- RbK₂(CO₃)F (C2, #5): r2SCAN K0 32 GPa
- PdSbTe (P2₁3, #198): r2SCAN K0 85 GPa
- Mg₂InPN₄ (Pmn2₁, #31): r2SCAN K0 157 GPa
- antiperovskite Ni₃CdN: r2SCAN K0 203 GPa